DFT results

the gas-phase dissociative ionization e⁻ + InMe2(dmp) → InMe2⁺ + dmp + 2 e⁻, dmp: 3-dimethylaminopropyl
functional: B2GP-PLYP-D3(BJ)//ωB97X-D3(BJ)
remark: not checked against measurements
thermochemical threshold at 0 K: 9.07 eV

a-HfO$_{2}$, reaction Hf-O + H2 → Hf-H + H-O of one molecule with one Hf-O bond, a single 1.91 Å bond, picked for its low product energy, between the attacked Hf (bound to 6 O) and the leaving O (bound to 2 Hf, bond angle 140°)
functional: PBE0-D3(BJ) on r²SCAN+rVV10 geometries
remark: a learned potential made the glass; the attacked bond doesn't fully break
computed zone-center band gap of the transition-state supercell: 5.73 eV
computed cell bandgap at the Γ point after the reaction: 5.84 eV

the reaction SiCl2SiCl3* → SiCl3* + SiCl2* on Si-terminated tetragonal MoSi2(112) precovered with 3.2 CH per nm², 1.24 nm² cell
functional: rev-vdW-DF2
remark: not checked against measurements; the surface itself rearranges
reaction energy with each species adsorbed separately: -0.78 eV

gas-phase reaction CHCCHCCCHCHO → CHCCHCCCHCO + H
functional: a collision-limit estimate on ωB97M-V//PBE0-D3(BJ) with Lindemann falloff
remark: not checked against measurements
log10 of the upper-bound first-order rate constant (s⁻¹) at 300 °C under 100 Pa of N$_{2}$: -10.2

step W(OH)* + H* ⟶ H$_{2}$O* + W* on the W(110) slab
functional: r²SCAN+rVV10//rev-vdW-DF2
remark: the same calculation in rev-vdW-DF2 missed its lab check; the saddle is only one stage's, and another may be higher; DFT didn't follow the whole path
E$_{TS}$ − E$_{IS}$, with the reactants adsorbed separately as the initial state: 2.18 eV

amorphous Si3N4 with 4.3 NH2 and 4.3 NH per nm², reaction [C4H11N]* + MoCl5 → [C4H11N]·MoCl5 at a full inhibitor layer of butylamine (bound by BuNH2 → C4H11N*; 1.7 per nm²), 1.16 nm² cell
functional: r²SCAN+rVV10
remark: not checked against measurements; its edge-sharing tetrahedra may be unusually reactive; one patch of a glass that a learned potential made; the slab has a lower form
reaction energy to the adsorbed products, relative to the separated reactants: -1.92 eV
ΔE$_{r}$ for non-interacting reactants going to non-interacting products: -0.58 eV

gas-phase electron-impact dissociative ionization e + CH$_{2}$ClI → CHClI⁺ + H + 2e
functional: CCSD(T)//ωB97X-D3(BJ)
thermochemical threshold at 0 K: 12.05 eV

amorphous In-Zn-O with In:Zn = 1:5, O atom (bonded to 1 In and 3 Zn; 2.47 Å from the defect) at interstitial H (charge +1; as a hydroxyl; nearest metals Zn at 2.4 Å, Zn at 2.5 Å, Zn at 2.5 Å, Zn at 2.6 Å and Zn at 2.7 Å)
functional: LAK on r²SCAN geometries
remark: such values missed their lab check; a learned potential made the glass; includes a lasting rearrangement of the glass
¹⁷O quadrupole coupling constant (C_Q): 1.32 MHz

B/P co-doped amorphous silica (3 B and 2 P per 14 Si, Si$_{28}$B$_{6}$P$_{4}$O$_{75}$ supercell), one NO molecule, lowest-energy site in one cell, centered 3.1 Å from the nearest atom of the pristine glass, shortest contact N–O 2.92 Å
functional: PBE0-D3(BJ) on r²SCAN+rVV10 geometries
remark: not checked against measurements; the glass is a bond-switching model; the search can miss sites where the gas takes an electron or reacts
solution energy (relative to the free gas, negative if bound): -0.29 eV

freestanding (001)-oriented film of θ-phase Al$_{2}$O$_{3}$ (C2/m, 6 cation layers thick), hkl for a 11.8 × 2.9 × 5.6 Å cell, 2×1 in-plane cell, +3 HF per face per 34 Å²
functional: one-shot HSE06 on r²SCAN+rVV10 orbitals and geometries
remark: not checked against measurements; some molecules are loosely bound and turn easily; sensitive to the arrangement of H
ionisation potential shift relative to the clean slab (measured from the bulk valence band maximum, averaged over the two faces): 0.35 eV

gaseous WOBr3, 10 Pa diluted in 100 Pa N$_{2}$
functional: unimolecular rate theory on r²SCAN-D4//PBE0-D3(BJ)
remark: the same calculation in ωB97M-V missed its lab check on main-group rates; a ground state's spin is unsure
log10 of the upper limit to the total single-step unimolecular decomposition rate in s⁻¹ at 100 °C: -28.1
log10 of the upper limit to the total single-step unimolecular decomposition rate in s⁻¹ at 200 °C: -18.9
log10 of the upper limit to the total single-step unimolecular decomposition rate in s⁻¹ at 300 °C: -13.1
log10 of the upper limit to the total single-step unimolecular decomposition rate in s⁻¹ at 400 °C: -9.2
temperature for an upper-limit total one-step unimolecular decomposition rate of 0.01 s⁻¹: 745 °C

SiGe (space group F-43m) doped with 2.2×10²⁰ cm⁻³ In occupying 0.926% of the Ge sublattice, long-range-ordered alloy, regularly spaced neutral dopants, constrained to the pristine r2SCAN cell, no SO coupling
functional: TASK on r²SCAN geometries
remark: not checked against measurements
number of valence-band holes per acceptor: 1

nitrogen incorporated in place of oxygen in an amorphous InGaZnO$_{4}$ network quenched at 3 kelvin per picosecond, first coordination shell of the O site before defect formation: Zn 1.96 Å, Ga 2.02 Å, In 2.19 Å, In 2.26 Å
functional: HISS
remark: a learned potential made the glass; not checked against measurements, and a related check on crystals missed; one site in one model
energy change on filling the oxygen vacancy from ½N$_{2}$ (charge 0 before and -1 after, Fermi level at the conduction band edge, negative if favourable): -1.20 eV
energy change on filling the oxygen vacancy from ½N$_{2}$ (charge +2 before and -1 after, Fermi level at the conduction band edge, negative if favourable): -1.14 eV

wurtzite GaN with Mg on 8.33% of the cation sites and Ti on 8.33% of the cation sites, (0001) film at +2% biaxial strain, one quasi-random Ga40Mg4Ti4N48 cell
functional: r²SCAN+rVV10
remark: not checked against measurements
static dielectric constant in the c-plane, strain-clamped: 10.84
static dielectric tensor component ε$_{33}$ at fixed strain: 12.38

reaction Rh(acac)(CO)2* → Rh(acac)(CO)* + CO* on Rh(111) precovered with 23.5 B per nm², 1.57 nm² cell, acac: acetylacetonate
functional: harmonic transition-state theory on rev-vdW-DF2
remark: this method missed its lab check on clean surfaces' barriers; the surface itself rearranges; the layer has a lower arrangement that the search missed; the search may have missed a lower arrangement of the layer; only an estimate, as no saddle converged; may be too fast, as any rise to the separated fragments isn't counted
log10 of the forward rate constant in s⁻¹ at 200 °C: 2.5
log10 of the forward rate constant in s⁻¹ at 300 °C: 4.5
log10 of the forward rate constant in s⁻¹ at 400 °C: 5.8

the reactant complex of the gas-phase oxidative addition Ru(PhEt) + HI → RuH(PhEt)I, triplet; PhEt: ethylbenzene
functional: PW6B95-D3(BJ)//ωB97X-D3(BJ) (ωB97X-V for some structures)
remark: not checked against measurements
298 K enthalpy referenced to the isolated reactants: -75.5 kJ/mol